Calculated properties

One impact of a neutral 5 eV Ar atom on graphite(0001) (incident at 60° from the normal, on a line that passes 1.74 Å from C at the top and 1.03 Å from C at the top, slab at 0 K) was studied in r2SCAN molecular dynamics (remark: not checked against measurements; the total energy wasn't well conserved; the error in the total energy is over a tenth of the energy lost; one trajectory, not a mean), where its E_kin(reflected Ar) equals 3.79 eV and its E_f/Ei of the scattered Ar equals 75.8 %. Within r2SCAN molecular dynamics, one impact of a neutral 50 eV Ar atom on Si(100)-(2×1), with one Cl on each dimer atom (incident at 75° from the normal, on a line that passes 1.52 Å from Cl 1.9 Å above the top and 0.90 Å from Cl 1.9 Å above the top, slab at 0 K) (remark: not checked against measurements; one trajectory, not a mean) is found to have an E_kin(reflected Ar) of 41.29 eV, an E_f/Ei of the scattered Ar of 82.6 %, an exit angle of the scattered Ar from the surface normal of 68 deg and a change in flight direction of the Ar projectile on reflection of 37 deg.